Within LAK on r²SCAN geometries, an O atom (bonded to 1 In and 2 Zn at 1.87 to 2.04 Å) in amorphous InGaZnO4 (defect-free, quenched sample 7) (remark: such values missed their lab check; a learned potential made the glass; the sign means little, as η is near 1) is found to have a ¹⁷O QCC (C_Q) of -2.91 MHz.